compound & space group & case & theory & result \\
\hline
PbSc2GeO6 & R3 & - & DFT-r2SCAN & calculated density 6.288 g cm⁻³; average nearest-neighbor distance 1.996 Å; a-axis length 5.390 Å; lattice parameter c 14.66 Å; mean Ge-site bond distance (CN = 6) 1.928 Å \\
MgTe & R-3m & -1% axial strain in the [11-20] direction & rVV10 & lowest zone-centre optic mode frequency (negative when imaginary) 58.83 cm^-1 \\